Simulation summary

Si3Ge2Sn (P3m1), +2.4% biaxial strain in the (10-10) plane by LAK -> average DOS within approximately ±0.2 eV of the Fermi level 0.047 states/eV per atom
alpha-bismuth, +3% [1-100] uniaxial strain, lateral dimensions fixed by PW91 (remark: doubtful) -> average DOS within approximately ±0.2 eV of the Fermi level 0.087 states/eV per atom